intermetallic TaRu2 [P6422, hexagonal], at 4 GPa by GGA-PBEsol => volume per atom 15 Å^3/atom
intermetallic MnPd5 [Amm2, orthorhombic], +0.75% uniaxial strain along [100] by r²SCAN => volume per atom 15 Å^3/atom
Cs2BaZn2Te4 [C2/m] by SevenNet-0+D3(BJ) (machine-learned potential) => volume per atom 38 Å^3/atom
scandium aluminum gallium nitride Sc5AlGaN7 [R3m, rhombohedral], -0.5% biaxial strain in the (0001) plane by r²SCAN => volume per atom 11 Å^3/atom
ordered HgS0.75Se0.25 [P3m1, trigonal] by SevenNet-l3i5 (machine-learned potential) => volume per atom 28 Å^3/atom
nickel silicide Ni5Si [Cmmm, orthorhombic], spins alternating (100) planes by GGA-PBEsol => volume per atom 10 Å^3/atom
Hf3SSe3Te2 [Cm, monoclinic], +1.6% biaxial strain in the (100) plane by rev-vdW-DF2 => volume per atom 27 Å^3/atom
CoMn2S2O4 [Cm, monoclinic] by r²SCAN+rVV10 => volume per atom 13 Å^3/atom
CdPb3SSe3 [Imm2, orthorhombic], +2% uniaxial strain along [100] by r²SCAN+rVV10 => volume per atom 27 Å^3/atom
intermetallic NaBeBi [P4/nmm, tetragonal] by GGA-PBEsol => volume per atom 22 Å^3/atom
zinc scandium gallium oxide Zn4ScGaO7 [P63/mmc, hexagonal] by r²SCAN => volume per atom 12 Å^3/atom
In2AlSb3 [C2/m] by PET-OMAD-S (machine-learned potential) => volume per atom 25 Å^3/atom